Compound	Case	Theory	Ge-F distance at the transition state (a bond that the reaction forms) [Å]	Ge-H distance at the transition state (a bond that the reaction forms) [Å]	Fluorine–hydrogen separation in the transition state for the bond that breaks [Å]	Scissile Ge–Ge bond length in the transition-state geometry [Å]
(2×1) Ge(100) with one hydrogen atom chemisorbed on each atom of the surface dimers	etch step (*Ge)2(*GeH)Ge(OH) + HF(g) → (*Ge)2GeF(OH) + *GeH2 (HF breaking the Ge-Ge dimer bond), 1.28 nm² cell	r²SCAN+rVV10	2.34	2.11	0.99	3.35